Relaxed structures from a DFT study of a single Mo adatom on Ru(0001) with a quarter monolayer of I

They can include metastable forms and reference structures, such as a clean host or a free molecule. Learned potentials proposed many of the starting structures, and made any amorphous part.

A clean slab (I4Ru64), relaxed in r2SCAN+rVV10 with the first 32 atoms held:
68
Lattice="10.7864 0 0 5.3932 9.3413 0 0 0 23.8" pbc="T T F"
Ru 0 0 2
Ru 2.697 0 2
Ru 5.393 0 2
Ru 8.09 0 2
Ru 1.348 2.335 2
Ru 4.045 2.335 2
Ru 6.742 2.335 2
Ru 9.438 2.335 2
Ru 2.697 4.671 2
Ru 5.393 4.671 2
Ru 8.09 4.671 2
Ru 10.786 4.671 2
Ru 4.045 7.006 2
Ru 6.742 7.006 2
Ru 9.438 7.006 2
Ru 12.135 7.006 2
Ru 2.697 1.557 4.127
Ru 5.393 1.557 4.127
Ru 8.09 1.557 4.127
Ru 10.786 1.557 4.127
Ru 4.045 3.892 4.127
Ru 6.742 3.892 4.127
Ru 9.438 3.892 4.127
Ru 12.135 3.892 4.127
Ru 5.393 6.228 4.127
Ru 8.09 6.228 4.127
Ru 10.786 6.228 4.127
Ru 13.483 6.228 4.127
Ru 6.742 8.563 4.127
Ru 9.438 8.563 4.127
Ru 12.135 8.563 4.127
Ru 14.831 8.563 4.127
Ru 0 0 6.244
Ru 5.393 0 6.244
Ru 2.697 4.671 6.244
Ru 8.09 4.671 6.244
Ru 4.049 2.337 6.255
Ru 6.738 2.337 6.255
Ru 9.442 2.337 6.255
Ru 12.131 2.337 6.255
Ru 5.393 4.666 6.255
Ru 10.786 4.666 6.255
Ru 6.745 7.008 6.255
Ru 9.434 7.008 6.255
Ru 12.139 7.008 6.255
Ru 14.828 7.008 6.255
Ru 8.09 9.337 6.255
Ru 13.483 9.337 6.255
Ru 2.697 1.557 8.271
Ru 5.393 1.554 8.313
Ru 8.09 1.557 8.271
Ru 10.786 1.554 8.313
Ru 4.042 3.894 8.313
Ru 6.744 3.894 8.313
Ru 9.435 3.894 8.313
Ru 12.137 3.894 8.313
Ru 5.393 6.228 8.271
Ru 8.09 6.224 8.313
Ru 10.786 6.228 8.271
Ru 13.483 6.224 8.313
Ru 6.739 8.564 8.313
Ru 9.441 8.564 8.313
Ru 12.132 8.564 8.313
Ru 14.834 8.564 8.313
I 0 0 10.559
I 5.393 0 10.559
I 2.697 4.671 10.559
I 8.09 4.671 10.559

A clean slab (I4Ru64), relaxed in PBEsol with the first 32 atoms held:
68
Lattice="10.7644 0 0 5.3822 9.3222 0 0 0 23.7514" pbc="T T F"
Ru 0 0 1.996
Ru 2.691 0 1.996
Ru 5.382 0 1.996
Ru 8.073 0 1.996
Ru 1.346 2.33 1.996
Ru 4.037 2.33 1.996
Ru 6.728 2.33 1.996
Ru 9.419 2.33 1.996
Ru 2.691 4.661 1.996
Ru 5.382 4.661 1.996
Ru 8.073 4.661 1.996
Ru 10.764 4.661 1.996
Ru 4.037 6.992 1.996
Ru 6.728 6.992 1.996
Ru 9.419 6.992 1.996
Ru 12.11 6.992 1.996
Ru 2.691 1.554 4.118
Ru 5.382 1.554 4.118
Ru 8.073 1.554 4.118
Ru 10.764 1.554 4.118
Ru 4.037 3.884 4.118
Ru 6.728 3.884 4.118
Ru 9.419 3.884 4.118
Ru 12.11 3.884 4.118
Ru 5.382 6.215 4.118
Ru 8.073 6.215 4.118
Ru 10.764 6.215 4.118
Ru 13.456 6.215 4.118
Ru 6.728 8.545 4.118
Ru 9.419 8.545 4.118
Ru 12.11 8.545 4.118
Ru 14.801 8.545 4.118
Ru 0 0 6.229
Ru 2.691 -0.001 6.241
Ru 5.382 0 6.229
Ru 8.073 -0.001 6.241
Ru 1.345 2.331 6.241
Ru 4.037 2.331 6.241
Ru 6.727 2.331 6.241
Ru 9.42 2.331 6.241
Ru 2.691 4.661 6.229
Ru 5.382 4.66 6.241
Ru 8.073 4.661 6.229
Ru 10.764 4.66 6.241
Ru 4.036 6.992 6.241
Ru 6.729 6.992 6.241
Ru 9.418 6.992 6.241
Ru 12.111 6.992 6.241
Ru 2.691 1.554 8.262
Ru 5.382 1.556 8.301
Ru 8.073 1.554 8.262
Ru 10.764 1.556 8.301
Ru 4.038 3.883 8.301
Ru 6.726 3.883 8.301
Ru 9.42 3.883 8.301
Ru 12.108 3.883 8.301
Ru 5.382 6.215 8.262
Ru 8.073 6.217 8.301
Ru 10.764 6.215 8.262
Ru 13.456 6.217 8.301
Ru 6.729 8.544 8.301
Ru 9.417 8.544 8.301
Ru 12.111 8.544 8.301
Ru 14.8 8.544 8.301
I 0 0 10.496
I 5.382 0 10.496
I 2.691 4.661 10.496
I 8.073 4.661 10.496

A clean slab (I4Ru64), relaxed in RPBE with the first 32 atoms held:
68
Lattice="10.9376 0 0 5.4688 9.4723 0 0 0 24.1337" pbc="T T F"
Ru 0 0 2.028
Ru 2.734 0 2.028
Ru 5.469 0 2.028
Ru 8.203 0 2.028
Ru 1.367 2.368 2.028
Ru 4.102 2.368 2.028
Ru 6.836 2.368 2.028
Ru 9.57 2.368 2.028
Ru 2.734 4.736 2.028
Ru 5.469 4.736 2.028
Ru 8.203 4.736 2.028
Ru 10.938 4.736 2.028
Ru 4.102 7.104 2.028
Ru 6.836 7.104 2.028
Ru 9.57 7.104 2.028
Ru 12.305 7.104 2.028
Ru 2.734 1.579 4.184
Ru 5.469 1.579 4.184
Ru 8.203 1.579 4.184
Ru 10.938 1.579 4.184
Ru 4.102 3.947 4.184
Ru 6.836 3.947 4.184
Ru 9.57 3.947 4.184
Ru 12.305 3.947 4.184
Ru 5.469 6.315 4.184
Ru 8.203 6.315 4.184
Ru 10.938 6.315 4.184
Ru 13.672 6.315 4.184
Ru 6.836 8.683 4.184
Ru 9.57 8.683 4.184
Ru 12.305 8.683 4.184
Ru 15.039 8.683 4.184
Ru 0 0 6.33
Ru 5.469 0 6.33
Ru 4.105 2.37 6.342
Ru 6.832 2.37 6.342
Ru 9.574 2.37 6.342
Ru 12.301 2.37 6.342
Ru 2.734 4.736 6.33
Ru 5.469 4.732 6.342
Ru 8.203 4.736 6.33
Ru 10.938 4.732 6.342
Ru 6.84 7.106 6.342
Ru 9.567 7.106 6.342
Ru 12.308 7.106 6.342
Ru 15.036 7.106 6.342
Ru 8.203 9.468 6.342
Ru 13.672 9.468 6.342
Ru 2.734 1.579 8.382
Ru 5.469 1.573 8.426
Ru 8.203 1.579 8.382
Ru 10.938 1.573 8.426
Ru 4.097 3.95 8.426
Ru 6.841 3.95 8.426
Ru 9.566 3.95 8.426
Ru 12.31 3.95 8.426
Ru 5.469 6.315 8.382
Ru 8.203 6.309 8.426
Ru 10.938 6.315 8.382
Ru 13.672 6.309 8.426
Ru 6.831 8.686 8.426
Ru 9.575 8.686 8.426
Ru 12.3 8.686 8.426
Ru 15.044 8.686 8.426
I 0 0 10.707
I 5.469 0 10.707
I 2.734 4.736 10.707
I 8.203 4.736 10.707
